DFT results

Y₂ZnAs₂Se in No. 160 by r2SCAN+rVV10 -> calculated direct gap E_g^dir 1.45 eV